First-principles data

- BaCaAl<sub>4</sub>Se<sub>4</sub>Te<sub>4</sub> in C222, +1.5% [010] uniaxial strain: DFT (r2SCAN) mean electron effective mass 0.45 m_e
- PbMg<sub>4</sub>S<sub>3</sub>Se<sub>2</sub> in Imm2: hybrid DFT (HSE06) mean electron effective mass 1.18 m_e